Calculated properties

NiSnZn (F-43m) by r2SCAN => formation energy from the elements -0.16 eV atom⁻¹
Al3FeO8Zn2 (R-3m) by r2SCAN+U => formation energy from the elements -2.65 eV atom⁻¹
Pd2RhY8 (C2/m) by r2SCAN => formation energy from the elements -0.48 eV atom⁻¹
Ca3GaSi3 (Imm2) by r2SCAN => formation energy from the elements -0.56 eV atom⁻¹
GeNi2Yb (P6_3/mmc) by r2SCAN => formation energy from the elements -0.51 eV atom⁻¹
BaPd3Si2 (C2/m) by r2SCAN => formation energy from the elements -0.69 eV atom⁻¹
Pt5Sc4Ti (P4/mmm) by r2SCAN => formation energy from the elements -1.21 eV atom⁻¹
ordered K0.75Na0.25H (Cmmm) by r2SCAN => formation energy from the elements -0.26 eV atom⁻¹
AgBr2Cl6 (C2/c) by r2SCAN+rVV10 => formation energy from the elements -0.25 eV atom⁻¹
OsSi3Th2 (Fmmm) by r2SCAN => formation energy from the elements -0.80 eV atom⁻¹
Co2CuHf4Ir (R-3m) by r2SCAN => formation energy from the elements -0.51 eV atom⁻¹
GaHfPd6 (P4/mmm) by r2SCAN => formation energy from the elements -0.69 eV atom⁻¹